DFT results

Compound	Symmetry	System	Method	Remark	Result
a-GaZnO (Ga:Zn = 1:5)	-	O atom (bonded to 1 Ga and 2 Zn; 3.01 Å from the defect) at an O vacancy holding one H (charge +1; as H on metal; the missing O was bonded to 1 Ga and 3 Zn; nearest metals Zn at 1.7 Å, Zn at 2.1 Å, Zn at 2.2 Å, Ga at 3.0 Å and Zn at 3.4 Å)	r²SCAN	such values missed their lab check; a learned potential made the glass	quadrupole coupling C_Q of ¹⁷O -4.63 MHz; field-gradient asymmetry η 0.78
corundum (Al<sub>2</sub>O<sub>3</sub>)	-	O monovacancy neighboring a La dopant on an Al site (V<sub>O</sub>–La<sub>Al</sub>), charge -1, spin 1/2, about C1 symmetry, nucleus: Al with 5 O at 1.87 to 2.06 Å, 2.96 Å from the atom with the most spin	HSE	the isotropic part lacks core polarization	principal ²⁷Al hyperfine value (smallest in size) -42.3 MHz; principal ²⁷Al hyperfine value (middle in size) -45.9 MHz; principal ²⁷Al hyperfine value (largest in size) -49.1 MHz
α-cristobalite SiO2(101) with 4.9 single silanols per nm²	-	band of the O-H stretch of weakly hydrogen-bonded OH bonded to Si (the 2nd highest in wavenumber of 3 such; one mode per cell) at the reacting site after the step Zr-O-H* + HfCl4 → Zr-O-HfCl3* + HCl (earlier: ZrCl4 binds at O-H and loses Cl as HCl, then H2O replaces the grafted group's Cl with OH, releasing HCl (three times)), 1.6 nm² cell	GGA-PBEsol	the product may have lower forms	mean length of the stretching bonds 0.981 Å
bare Ir(111)	-	C atom (bonded to H and 2 C, and to Ir of the surface; one of 4 alike) of intact adsorbed benzotriazole, coverage 0.98 per nm²	RPBE ΔSCF on r2SCAN+rVV10 geometries	not checked against measurements	core-level C 1s binding-energy shift (relative to C bonded to H and 2 C in gaseous benzotriazole, a mean over 4 such atoms, after adding the adsorbate-free surface's work function) -0.73 eV
hydrogen atom on Ru/Si-terminated RuSi(110) with the CsCl structure, precovered with P at 6.2 per nm²	-	lateral cell area: 0.97 nm²	rev-vdW-DF2	this method missed its lab check on clean surfaces	formation energy (against H2(g)) -0.06 eV; change in adsorption energy from the clean surface (positive if weaker) 0.16 eV
monoclinic ZrO2(010) between TiN(001) electrodes with 5.5 more O per nm²	-	O atom (bonded to 2 Zr at 1.99 to 2.18 Å and 1 La at 2.19 Å; bonded to the added La; 2.6 Å into the monoclinic ZrO2(010) from the electrode's outer plane) at La on Ti's site (0.6 Å outside the electrode's outer plane) in a stack	PBEsol ΔSCF on r2SCAN geometries	atoms' shifts narrowly missed their lab check; one small model of the interface; the shift's zero is unsure by a few tenths of an eV	core-level O 1s binding-energy shift (relative to the mean line 3 to 5.5 Å from the metal in the monoclinic ZrO2(010) without the defect) -0.69 eV; initial-state part of the O 1s shift (relative to the mean line 3 to 5.5 Å from the metal in the monoclinic ZrO2(010) without the defect) -0.51 eV; final-state (screening) part of the O 1s shift (relative to the mean line 3 to 5.5 Å from the metal in the monoclinic ZrO2(010) without the defect) -0.18 eV
gas-phase reaction Ti(OMe)3(OSiMe3) → Ti(OMe)3 + OSiMe3	-	-	PBE0-D3(BJ)	not checked against measurements	reaction entropy at 298 K and 1 bar 190 J/(mol K)
amorphous form of Ga<sub>2</sub>O<sub>3</sub>	-	Ga atom (bonded to 4 O at 1.81 to 1.86 Å), non-defective cell, melt-quench realization 7	HSE06 on r2SCAN geometries	such values missed their lab check; a learned potential made the glass	quadrupole coupling C_Q of ⁷¹Ga 17.3 MHz
rock salt GaN with Li on 2.08% of the cation sites and Si on 4.17% of the cation sites	-	stress-free, one quasi-random Ga45Si2LiN48 cell	DFT-LDA	not checked against measurements	lattice constant a 4.172 Å
a-InZnO (In:Zn = 2:1)	-	Zn atom (bonded to 5 O at 1.96 to 2.33 Å), non-defective cell, melt-quench realization 8	r²SCAN	such values missed their lab check; a learned potential made the glass	quadrupole coupling C_Q of ⁶⁷Zn -21.6 MHz; field-gradient asymmetry η 0.67
outward diffusion of F at the Ni/Si-terminated NiSi(111) surface	-	axes b < a < c, the most weakly bound atom of an adsorbed layer of 10.4 F atoms/nm² (8 per cell), with the others left on the surface, from its most stable site up to 2.15 Å deep to that on the surface	RPBE + harmonic transition-state theory on rescaled rev-vdW-DF2 geometries and vibrations	not checked against measurements; metastable, as a structure with another adatom moved lies lower; the saddle leads to a state with another adatom moved	log10 of the rate constant in s⁻¹ (200 °C) 11.2; log10 of the rate constant in s⁻¹ (300 °C) 11.5; log10 of the rate constant in s⁻¹ (400 °C) 11.7
InGaZnO<sub>4</sub>	P2/m, No. 10	N dopant on an O site neighboring a Li dopant on a Zn site (N<sub>O</sub>–Li<sub>Zn</sub>), cations ordered, O site, first shell of 2 Ga + 2 Zn with mean distance 2.03 Å, m<sub>tot</sub> = 2 μB at q = +2 and 1 μB at q = +1, metastable (not lowest-energy) state at q = +1	HISS	one charge is never the lowest (negative U); such values missed their lab check	relaxation energy (charge +2, from the geometry of charge +1) 1.66 eV; relaxation energy (charge +1, from the geometry of charge +2) 1.65 eV